Formula; Functional; Zr-C distance (new bond in the first product) [Å]; Zr-C Mayer bond order (new bond in the first product); Hirshfeld charge on the Zr in the first product [e]; Zn-F distance (new bond in the second product) [Å]; Zn-F Mayer bond order (new bond in the second product); Hirshfeld charge on the Zn in the second product [e]
exchange reaction Zr(C2H5)F3(g) + Zn(C2H5)2(g) → Zr(C2H5)2F2(g) + Zn(C2H5)F(g); ωB97X-D3(BJ); 2.21; 0.97; 0.83; 1.76; 0.79; 0.56